Q: What does PBEsol give for monoclinic EuCu2Sn2 (C2/m)?
A: The volume per atom is 20.8 Å³/atom.

Q: What does r2SCAN give for NbRh2Pt (P4/mmm)?
A: The basal-plane ρe-ph at room temperature is 17.44 μΩ cm, the phonon-limited electrical resistivity ρc at room temperature is 18.46 μΩ cm, the electron-phonon coupling strength λ is 0.370 and the electronic MFP λe (T = 300 K) is 8.100 nm.

Task: estimate the r2SCAN result for NbNiCo4 (F-43m) (on the lattice of NbRhCo4).
Answer: computed band gap 0.00 eV

Q: What does r2SCAN give for Mn3HgTe4 (P1) (+1.5% uniaxial strain along [010])?
A: The unit cell dimension a is 4.477 Å, the lattice parameter b is 7.508 Å, the c is 7.754 Å, the ρ_calc is 5.580 g/cm³, the mean nearest-neighbor separation is 2.747 Å and the shortest Hg–X distance (X in the first shell) is 2.842 Å.